DFT results

NbSe$_{2}$Cl$_{2}$ (P$\bar{1}$, No. 2), point defect Mo$_{Nb}$, on 1 of 6 sublattice sites by r²SCAN+D3(BJ) -> unit cell dimension a 6.399 Å, lattice parameter b 6.520 Å, lattice parameter c 7.284 Å, lattice volume change on a per-atom basis 0.582 %